interstitial O near the interfaces of HfO2 on an interfacial SiO2 layer on Si(001), 0.6 Å into Si, measured from interface 1, the upper (001) Si face in contact with SiO2, 2 Si bonds (q = 0), 2 Si bonds (q = -2)
functional: DFT-HSE06
remark: one site in one model
net spin moment (charge state 0): 0.00 μB
length of the O atom's shortest bond, to Si (charge state 0): 1.615 Å
intrinsic atomic orbital (IAO) charge of the O atom (charge state 0): -0.90 e